Compound & Symmetry & Method & Static k value \\
\hline
Bi1 S1 Sb1 Te2 & R3m & r2SCAN and r2SCAN+rVV10 & 85 \\
Na5 O6 Re1 & C2/m & DFT (r2SCAN) & 13 \\
Ag2CdSnSe2S2 & C2 & r2SCAN and r2SCAN+rVV10 & 11 \\
Ca3 Si2 Sr1 & Pmc21 & DFT (r2SCAN) & 25 \\